Computed values

crystal; case; method; remark; result
clean Ni(111) single-crystal surface; ordered monolayer of the phosphonic acid C8H19O3P (R-PO(OH)2 → RPO3* + H2, R = octyl), grafting density 3.21 molecules/nm², 1 per simulation cell; rev-vdW-DF2; not checked against measurements; "SAM formation energy per molecule vs the unfunctionalized surface and gas-phase precursor (negative if exothermic) -1.34 eV; energy change per unit area on reaction of the gas with the uncoated surface (negative if energy is released) -4.3 eV/nm²; φ (uncoated substrate) 5.36 eV"
bare w-ZnO(10-10); ordered monolayer of the amine C12H27N (R-NH2 → RNH2*, R = dodecyl), grafting density 4.47 molecules/nm², 3 per simulation cell; BEEF-vdW on rev-vdW-DF2 geometries; not checked against measurements; SAM formation energy per molecule vs the unfunctionalized surface and gas-phase precursor (negative if exothermic) -1.69 eV